Calculated properties

Compound; Symmetry; System; Method; Magnetization M [μB per atom]
Y2Co3RuP4; C222; -; PBEsol+SOC; 0.1
TaVAu6; Cmmm; -; r²SCAN; 0.3
CrMn2Ni; Fm-3m; (001)-plane biaxial strain: +2.4%; r²SCAN; 3.0
Se3TeVW; P3m1; -; LDA; 0.1
FeAl; Pm-3m; -; HSE06; 0.4
molybdenum pentafluoride; C2/c; -; HISS; 0.2
barium manganate(V); R-3m; -; HISS; 0.3
F6LiRu; P312; (11-20)-plane biaxial strain: +2%; r²SCAN+D3(BJ); 0.4
F6NiSn; R-3; uniaxial ε_[0001] = -3%, ε⊥ = 0; r²SCAN-L; 0.2
K2MnCl4Br2; I4/mmm; -; rSCAN; 0.3
Mn5RuSc4Sn2; C2/m; -; HSE06; 1.6
GaMn; Cmcm; -; PBEsol; 1.2